Simulation summary

Formula; Symmetry; System; Functional; Migration energy of interstitial hydrogen from a machine-learned potential [eV]; MLIP hydrogen interstitial migration energy for three-dimensional diffusion [eV]
cubic Mg₂La; #227; ion: H, by: interstitial; the learned potential PET-MAD (on structures that it relaxed and DFT didn't); 0.16; 0.16